Simulation summary

amorphous SiO2 with 4.1 OH per nm², reaction (O)2AlCl* + H2O → (O)2Al(OH)* + HCl (co-reactant's ligand exchange; following O-H* + AlCl3 → O-AlCl2* + HCl and then O-H* + O-AlCl2* → (O)2AlCl* + HCl; the grafted Al is bonded to two O and one OH of the surface), 1.45 nm² cell by r²SCAN+rVV10 (remark: not checked against measurements; includes a rearrangement of the surface; one patch of a glass that a learned potential made) → initial-state adsorption energy ΔE_ads (negative if energetically favourable) -1.44 eV
anatase TiO2(001) surface hydroxylated with 4.7 singly coordinated (terminal) OH per nm², reaction O-TiI3* + H2O → O-TiI2(OH)* + HI (co-reactant's ligand exchange; following O-H* + TiI4 → O-TiI3* + HI; the grafted Ti is bonded to one O and one OH of the surface), surface cell area 1.28 nm² by rev-vdW-DF2//r²SCAN+rVV10 (remark: not checked against measurements) → binding energy before reaction (negative if bound) -0.82 eV, E_rxn (separated products vs. separated reactants) -0.01 eV, reaction energy at the most stable site found, from separated reactants to separated products -0.27 eV, reaction energy excluding product desorption (separated reactants to adsorbed products) -0.07 eV, desorption energy of the gaseous product 0.06 eV
hydroxylated α-Al2O3(0001) slab carrying 15.3 bridging OH groups per square nanometre, reaction O-H* + AlHMe2 → O-AlMe2* + H2 (first ligand exchange), 1.37 nm² surface cell by rev-vdW-DF2//r²SCAN+rVV10 (remark: not checked against measurements) → initial-state adsorption energy ΔE_ads (negative if energetically favourable) -1.72 eV, reaction energy from separated reactants to separated products at the most favorable site found -2.29 eV
Ge(001) surface with a 2×1 surface unit cell and H termination, reaction AsH3(g) + H* → AsH2* + H2(g) (exchange with a surface group; the two bonds swap partners) at a surface Ge atom, surface cell area 2.56 nm² by ωB97M-V//r²SCAN+rVV10 (remark: not checked against measurements) → binding energy before reaction (negative if bound) -0.27 eV, E_rxn (separated products vs. separated reactants) -0.45 eV, reaction energy excluding product desorption (separated reactants to adsorbed products) -0.49 eV, desorption energy of the gaseous product 0.04 eV
otherwise clean AlN(10-10), reaction GeH4(g) + NH2* → NH(GeH3)* + H2(g) (exchange with a surface group; the molecule's Ge atom gives one of its own H atoms to the leaving group, and takes the surface's) at a surface Al atom, a neighbouring N bears H, 1.23 nm² cell by RPBE//r²SCAN+rVV10 (remark: not checked against measurements; the reference surface relaxed to a lower form; the surface rearranged as it relaxed) → binding energy before reaction (negative if bound) -0.03 eV, E_rxn (separated products vs. separated reactants) 0.52 eV, reaction energy excluding product desorption (separated reactants to adsorbed products) 0.48 eV, desorption energy of the gaseous product 0.04 eV
α-AlF3(01-12) with one added AlF3 unit, ligand transfer F* + AlCl(CH3)2 → Cl* + AlF(CH3)2, which hands Cl to the added Al atom (originally bonded to 5 F; already with 1 Cl in place of as many F), 1.92 nm² cell by HSE06-D3(BJ)//r²SCAN+rVV10 (remark: not checked against measurements) → initial-state adsorption energy E_ads (negative values indicate binding) -2.15 eV, reaction energy at infinite separation of both reactants and products 0.26 eV, E(adsorbed products) − E(separated reactants) -2.42 eV, product desorption energy 2.68 eV
amorphous Ta2O5 with 4.7 OH groups per square nanometer, reaction O-H* + AlCl3 → O-AlCl2* + HCl (first ligand exchange), surface cell area 1.27 nm² by HSE06-D3(BJ)//r²SCAN+rVV10 (remark: not checked against measurements; one patch of a glass that a learned potential made; other bonds change too) → binding energy before reaction (negative if bound) -3.02 eV
Si(111) with one Cl on each top Si atom, etch step F2(g) → F (on its neighbour Si) + F (on the site's own Si), with the surface's Si-Si and Si-Si (the named bond) parted, and Si-Cl formed (the first reaction of F2 near the Si-Si back bond of (*Si)2SiCl2; once the site has reacted with 1 Cl2), surface unit cell of 1.15 nm² by r²SCAN+rVV10 (remark: not checked against measurements; an adsorbed atom starts beneath the surface; includes the strain of a crowded layer) → initial-state adsorption energy E_ads (negative values indicate binding) -0.12 eV, energy of the product relative to the separated reactants -7.67 eV
β-Si3N4(0001) with 6.0 NH2 and 6.0 NH per nm², reaction N-H* + B(OEt)3 → N-B(OEt)2* + EtOH (first ligand exchange), 1.50 nm² cell by rev-vdW-DF2//r²SCAN+rVV10 (remark: not checked against measurements) → initial-state adsorption energy ΔE_ads (negative if energetically favourable) -0.68 eV, energy of reaction ΔE_r (reactants and products both separated) 0.10 eV, reaction energy from separated reactants to separated products at the most favorable site found 0.00 eV, energy change on going from infinitely separated reactants to surface-bound products, before any desorb -0.34 eV, desorption energy of the gas-phase product 0.45 eV
TiN(111) where the next N layer is entirely NH, reaction N-TiI3* + NH3 → N-TiI2(NH2)* + HI (co-reactant's ligand exchange; following N-H* + TiI4 → N-TiI3* + HI; the grafted Ti is bonded to one N and two NH of the surface), surface cell area 0.93 nm² by RPBE//r²SCAN+rVV10 (remark: not checked against measurements; the reference surface isn't in its lowest form) → binding energy before reaction (negative if bound) -0.35 eV, E_rxn (separated products vs. separated reactants) 0.90 eV, reaction energy at the most stable site found, from separated reactants to separated products 0.75 eV, reaction energy excluding product desorption (separated reactants to adsorbed products) 1.15 eV, desorption energy of the gaseous product -0.25 eV
hydroxylated monoclinic HfO2(-111) with 2.3 terminal and 2.3 bridging OH/nm², reaction O-H* + WCl5 → O-WCl4* + HCl (first ligand exchange), surface cell area 1.31 nm² by r²SCAN+rVV10 (remark: not checked against measurements; other bonds change too) → binding energy before reaction (negative if bound) -3.36 eV
bare Au(111), reaction TiCl4 → TiCl3* + Cl* (dissociative adsorption), 1.16 nm² cell by RPBE//r²SCAN+rVV10 (remark: not checked against measurements) → binding energy before reaction (negative if bound) 0.45 eV, E(product) − E(separated reactants) 1.58 eV
bare tetragonal SrTiO3(001), SrO-ended, etch step CCl4(g) → CCl3 (on 1 Sr) + Cl (on 2 Sr), where the CCl3 is held only through its Cl, with no bond from its C to the surface (CCl4 breaking its C-Cl bond), 1.21 nm² cell by HSE06-D3(BJ)//r²SCAN+rVV10 (remark: not checked against measurements) → initial-state adsorption energy E_ads (negative values indicate binding) -0.82 eV, ΔE of the same dissociation (separated reactants → most stable product found, not necessarily bonded as written) -0.21 eV
MgO (100) surface, no adsorbates, ligand transfer O* + SiF4 → O-SiF3* + F*, which hands F to a top Mg atom (originally bonded to 5 O), surface unit cell of 1.41 nm² by rev-vdW-DF2//r²SCAN+rVV10 (remark: not checked against measurements) → initial-state adsorption energy E_ads (negative values indicate binding) -1.49 eV
hydroxylated bixbyite Y2O3(111), with 3.1 bridging OH per nm², reaction O-Y(MeCp)2* + H2O → O-Y(MeCp)(OH)* + MeCpH (co-reactant's ligand exchange; following O-H* + Y(MeCp)3 → O-Y(MeCp)2* + MeCpH; the grafted Y is bonded to one O and one OH of the surface), 1.94 nm² cell by ωB97M-V//r²SCAN+rVV10 (remark: not checked against measurements) → binding energy before reaction (negative if bound) -1.03 eV, E_rxn (separated products vs. separated reactants) 0.45 eV, reaction energy at the most stable site found, from separated reactants to separated products -0.52 eV, reaction energy excluding product desorption (separated reactants to adsorbed products) -0.22 eV, desorption energy of the gaseous product 0.67 eV
amorphous Si2N2O surface with 1.7 NH2/nm², 3.4 OH/nm² and 3.4 NH/nm², etch step (*NH)(*O)SiF2 + H2O(g) → (*NH)SiF2(OH) + *OH (H2O breaking the Si-O back bond; once the site has reacted with 1 HF), the Si atom with initial neighbours F 1.58 Å, F 1.60 Å, O 1.62 Å, N 1.68 Å, cleaving its 1.62 Å bond, 1.18 nm² slab cell by RPBE//r²SCAN+rVV10 (remark: not checked against measurements; one patch of a glass that a learned potential made; one site of one small amorphous model; the surface is metastable, as it has a lower form) → binding energy of the reactant to the surface (negative if bound) -0.25 eV
(100) face of β-ZrF4, ligand transfer F* + Al(CH3)3 → CH3* + AlF(CH3)2, which hands CH3 to a top Zr atom (originally bonded to 6 F; already with 1 CH3 in place of as many F), surface unit cell of 1.54 nm² by HSE06-D3(BJ)//r²SCAN+rVV10 (remark: not checked against measurements) → initial-state adsorption energy E_ads (negative values indicate binding) -1.08 eV, E(adsorbed products) − E(separated reactants) -0.61 eV, overall reaction energy for the lowest-energy surface structure found, separated reactants to separated products 0.44 eV
clean InAs(111)B-(2×2) surface, reaction Al(CH3)3(g) → Al(CH3)2* + CH3* (dissociative adsorption) at two atoms of one trimer (bare As and bare As), surface cell area 1.92 nm² by rev-vdW-DF2//r²SCAN+rVV10 (remark: not checked against measurements) → binding energy before reaction (negative if bound) -0.60 eV, reaction energy relative to the separated reactants, product at the best site found -0.77 eV
Si0.5Ge0.5(100), with OH on each dimer's Si and H on its Ge, on alternate sides of the row, reaction O-H* + SiH3(NiPr2) → O-SiH3* + HNiPr2 (first ligand exchange), surface cell area 1.22 nm² by rev-vdW-DF2//r²SCAN+rVV10 (remark: not checked against measurements; one random arrangement of the alloy) → binding energy before reaction (negative if bound) -0.68 eV, E_rxn (separated products vs. separated reactants) -0.80 eV, reaction energy excluding product desorption (separated reactants to adsorbed products) -1.10 eV, desorption energy of the gaseous product 0.30 eV
hydroxylated hexagonal La2O3(0001), with 10.0 OH per nm², etch step *La + *OH + HF(g) → *La-F + H2O(g) (HF turning OH into H2O), 1.20 nm² cell by rev-vdW-DF2//r²SCAN+rVV10 (remark: not checked against measurements; the surface has many forms, and lower ones may exist; the surface is metastable, as it has a lower form) → binding energy of the reactant to the surface (negative if bound) -1.03 eV, energy of reaction for infinitely separated reactants and products -0.70 eV, reaction energy from separated reactants to separated products at the most favorable site found -0.87 eV, final-state energy relative to the separated reactants (products still adsorbed) -1.27 eV
adsorbate-free GaAs(110), reaction H2O(g) → OH* + H* (dissociative adsorption; OH goes to the Ga atom and H to the As atom) at two bonded surface atoms (bare Ga and bare As), surface cell area 1.35 nm² by ωB97M-V//r²SCAN+rVV10 (remark: not checked against measurements) → binding energy before reaction (negative if bound) -0.93 eV, E(product) − E(separated reactants) -0.03 eV, reaction energy relative to the separated reactants, product at the best site found -0.50 eV
hydroxylated β-Ga2O3(010) with 5.8 terminal and 5.8 bridging OH/nm², reaction O-H* + Ti(OiPr)4 → O-Ti(OiPr)3* + iPrOH (first ligand exchange), surface cell area 1.37 nm² by HSE06-D3(BJ)//r²SCAN+rVV10 (remark: not checked against measurements) → binding energy before reaction (negative if bound) -1.69 eV, E_rxn (separated products vs. separated reactants) -0.46 eV, reaction energy at the most stable site found, from separated reactants to separated products -1.86 eV, reaction energy excluding product desorption (separated reactants to adsorbed products) -1.70 eV, desorption energy of the gaseous product 1.24 eV
pristine monoclinic ZrO2(-111), ligand transfer O* + BBr3 → O-BBr2* + Br*, which hands Br to a top Zr atom (originally bonded to 6 O), surface unit cell of 1.33 nm² by rev-vdW-DF2//r²SCAN+rVV10 (remark: not checked against measurements) → initial-state adsorption energy E_ads (negative values indicate binding) -2.75 eV
hydroxylated bixbyite In2O3(111) with 3.4 bridging OH/nm², reaction O-Sn(OMe)3* + H2O → O-Sn(OH)(OMe)2* + MeOH (co-reactant's ligand exchange; following O-H* + Sn(OMe)4 → O-Sn(OMe)3* + MeOH; the grafted Sn is bonded to two O of the surface), surface cell area 1.78 nm² by RPBE//r²SCAN+rVV10 (remark: not checked against measurements) → binding energy before reaction (negative if bound) -0.65 eV, E_rxn (separated products vs. separated reactants) -0.13 eV, reaction energy at the most stable site found, from separated reactants to separated products -0.09 eV, reaction energy excluding product desorption (separated reactants to adsorbed products) 0.02 eV, desorption energy of the gaseous product -0.15 eV
bare WC(0001), ending in W, etch step CHF3(g) → CHF2 (on 3 W) + F (on 3 W) (CHF3 breaking its C-F bond), 0.88 nm² cell by rev-vdW-DF2//r²SCAN+rVV10 (remark: not checked against measurements) → initial-state adsorption energy E_ads (negative values indicate binding) -0.16 eV, energy of the product relative to the separated reactants -1.68 eV
hydroxylated rutile SnO2(110) (4.7 terminal OH nm⁻², 4.7 bridging OH nm⁻²), reaction O-H* + Si2Cl6 → O-Si(SiCl3)Cl2* + HCl (first ligand exchange; SiCl3 = trichlorosilyl), surface cell area 1.29 nm² by ωB97M-V//r²SCAN+rVV10 (remark: not checked against measurements; sensitive to the slab's thickness) → binding energy before reaction (negative if bound) -0.57 eV, E_rxn (separated products vs. separated reactants) -0.70 eV, reaction energy at the most stable site found, from separated reactants to separated products -0.78 eV, reaction energy excluding product desorption (separated reactants to adsorbed products) -0.87 eV, desorption energy of the gaseous product 0.17 eV